DFT results

PBEsol gives Ti2Si3C5 in R3m (+0.8% strain applied along the [1-100] axis) an E(ε) − E(0) of 0.699 meV atom⁻¹ and a uniaxial tensile stress (negative in compression) of 2.531 GPa. PBE0 gives rutile tin dioxide in P42/mnm a theoretical minimum direct band gap of 3.103 eV. Experimentally, it has a band gap of 3.6 eV (bulk). rigid-ion Morse (force field) predicts that α-cristobalite silica has an E − E(I4/mmm) of -39.54 meV atom⁻¹. MACE-MPA-0 (machine-learned potential) predicts that B3 aluminum phosphide (-0.8% (111) biaxial strain) has an E(ε) − E(0) of 1.677 meV atom⁻¹ and a half-trace of the in-plane stress tensor (compression negative) of -1.636 GPa.